DFT results

With HSE06 hybrid DFT, we obtain for As on Si's site next to P on Si's site in 4H-SiC (P63mc) (in its lowest form at each charge) (remark: not checked against measurements) an algebraically smallest eigenvalue of Pij, the elastic dipole tensor, in the 0 charge state (positive if the crystal expands) of 2.8 eV, a second-largest principal component of the elastic dipole tensor for charge state 0 (positive if the defect expands the lattice) of 4.1 eV and a maximum eigenvalue of the elastic dipole tensor Pij for q = 0 (positive = expansive) of 16.4 eV.